crystal & space group & functional & result \\
\hline
ScW2 & P63/mmc & r2SCAN meta-GGA & DOS(E$_{F}$) (with SOC) 1.09 per eV per atom; cohesive energy with SOC 6.29 eV per atom \\
intermetallic URhIn$_{5}$ & P4/mmm & r2SCAN meta-GGA & DOS(E$_{F}$) (with SOC) 0.37 per eV per atom \\
HfTi12Sn3 & Pmmm & r2SCAN meta-GGA & DOS(E$_{F}$) (with SOC) 0.75 per eV per atom \\
HfZrTiNi4As4 & Pm & r2SCAN meta-GGA & DOS(E$_{F}$) (with SOC) 0.17 per eV per atom \\
Zn$_{5}$Pt$_{6}$Co & #71 & r2SCAN meta-GGA & DOS(E$_{F}$) (with SOC) 0.30 per eV per atom; cohesive energy with SOC 4.08 eV per atom \\
Sn$_{3}$In$_{3}$Au$_{3}$Pd & #156 & r2SCAN meta-GGA & DOS(E$_{F}$) (with SOC) 0.34 per eV per atom \\
Al$_{2}$CuIr$_{2}$CoTi$_{2}$ & #115 & r2SCAN meta-GGA & DOS(E$_{F}$) (with SOC) 0.55 per eV per atom; cohesive energy with SOC 5.53 eV per atom \\
Zn$_{8}$Au$_{3}$Ba$_{3}$ & #12 & r2SCAN meta-GGA & DOS(E$_{F}$) (with SOC) 0.36 per eV per atom \\